First-principles data

[r2SCAN on a learned potential's paths] CaF2-type NiSi2, interstitial Si (Si_i) diffusion, path: the easiest: migration energy = 0.62 eV
[DFT (r2SCAN)] hexagonal BN, interstitial Si (Si_i) diffusion, neutral charge state, unpaired electrons: 2: migration energy for two-dimensional diffusion in the (0 0 1) plane = 0.22 eV
[r2SCAN on a learned potential's paths] CaO6V2 [C2/m], Ca vacancy (Vac_Ca) diffusion, ion charge: 2, path: the easiest: migration energy = 1.10 eV
[DFT (r2SCAN)] ZnSe [F-43m], Br migration by the interstitial mechanism, zinc-blende, charge +1: three-dimensional migration energy = 0.66 eV
[r2SCAN on a learned potential's paths] AsNV3 [Cmcm], N vacancy (Vac_N) diffusion, path: the easiest: migration energy = 2.19 eV
[RPA+ on r2SCAN's orbitals] wurtzite GaN, interstitial Cl (Cl_i) diffusion, 1+ charge state (remark: this method missed its lab check): three-dimensional diffusion barrier = 1.13 eV
[DFT (r2SCAN)] 3C-CSi, interstitial Mg (Mg_i) diffusion, 2+ charge state (remark: this method missed its lab check): three-dimensional diffusion barrier = 2.61 eV
[RPA+ on HSE06's orbitals] bulk 2H-S2W, interstitial Au (Au_i) diffusion, 1+ charge state (remark: r2SCAN's barrier changed by -0.10 eV from the smaller supercell to the larger, so it may not be converged in the cell's size; The program warned of gap_may_close; this method missed its lab check): barrier height for (0 0 1) in-plane migration = 0.26 eV
[hybrid DFT (HSE06)] tetragonal O3SrTi, interstitial S (S_i) diffusion, neutral charge state: three-dimensional migration energy = 0.78 eV
[r2SCAN on a learned potential's paths] h-PRuZr, Zr vacancy (V_Zr) diffusion, path: the easiest: migration energy = 3.26 eV
[CCSD(T) embedded in RPA+] zincblende GaSb, interstitial H (H_i) diffusion, 1- charge state: three-dimensional diffusion barrier = 0.95 eV
[HSE06 on a learned potential's paths] In2S3 [R-3c], interstitial S (S_i) diffusion, path: the easiest: migration energy = 0.34 eV
[CCSD(T) embedded in RPA+] α-quartz GeO2, interstitial S (S_i) diffusion, 2+ charge state (remark: this method missed its lab check): three-dimensional diffusion barrier = 1.25 eV
[HSE06 on a learned potential's paths] ilmenite-type O3SiZn [R-3], interstitial Zn (Zn_i) diffusion, ion charge: 2, path: the easiest (remark: In the semilocal functional, the barrier in all three directions came out 0.06 eV below that of the easiest path, which can't be so. The two calculations each had a search of their own, and differ in their size corrections or in the hops that they took to DFT, so both are that unsure. HSE06's barrier rests on the search for the easiest path, and may be as unsure): migration energy = 1.93 eV
[hybrid DFT (HSE06)] wurtzite OZn, interstitial Cu (Cu_i) diffusion, 1+ charge state (remark: this method missed its lab check): barrier height for (0 0 1) in-plane migration = 0.34 eV
[RPA+ on HSE06's orbitals] ordered zincblende As2GaIn, interstitial Mn (Mn_i) diffusion, 2+ charge state, unpaired electrons: 5 (remark: The program warned of gap_may_close): barrier height for (0 0 1) in-plane migration = 0.78 eV
[RPA+ on HSE06's orbitals] zincblende InP, interstitial Ge (Ge_i) diffusion, 2+ charge state: three-dimensional diffusion barrier = 1.27 eV
[r2SCAN on a learned potential's paths] AgMg2AlS4 [I-42m], Ag migration by the vacancy mechanism, charge: 1, path: the easiest: migration energy = 1.35 eV
[DFT (r2SCAN)] C54 Si2Ti, diffusion of Ti-site Pd via Ti vacancies: three-dimensional migration energy = 4.36 eV, energy of the highest saddle point for an impurity jump = 2.03 eV
[RPA+ on r2SCAN's orbitals] bixbyite O3Y2, interstitial Ni (Ni_i) diffusion, neutral charge state (remark: this method missed its lab check): three-dimensional diffusion barrier = 1.51 eV
[DFT (r2SCAN)] diamond-cubic Si, interstitial Mn (Mn_i) diffusion, 1+ charge state, unpaired electrons: 4: three-dimensional migration energy = 0.62 eV
[RPA+ on r2SCAN's orbitals] Ga2O3, P migration by the interstitial mechanism, β-phase, charge +5 (remark: In r2SCAN a form with the displaced host atom further from the guest, or the host further rearranged, lies up to 0.2 eV below the lowest compact form; this method missed its lab check): migration energy along the [0 1 0] direction = 2.38 eV
[r2SCAN on a learned potential's paths] X1-Ho2O5Si, Ho vacancy (V_Ho) diffusion, ion charge: 3, path: the easiest: migration energy = 2.40 eV
[RPA+ on HSE06's orbitals] Cu2O, C migration by the interstitial mechanism, cuprite, charge 0 (remark: In r2SCAN the search met a form with two or more host atoms on other elements' sites, 1.3 eV under the path's top; In earlier runs, with structures that HSE06 relaxed itself, its barrier was 2.17 eV, so r2SCAN's may not suit this or the later methods; this method missed its lab check): three-dimensional diffusion barrier = 1.95 eV